Calculated properties

- Ti(N(CH3)2)2Cl2 adsorbed on Si-terminated C54-TiSi2(111) precovered with 13.9 H per nm², 1.36 nm² surface supercell: rev-vdW-DF2 (remark: the surface itself rearranges; may include a further rebuilding of the surface) longest titanium-nitrogen bond length in the adsorbate 1.88 Å, longest carbon-nitrogen bond length in the adsorbate 1.46 Å, longest titanium-chlorine bond length in the adsorbate 2.26 Å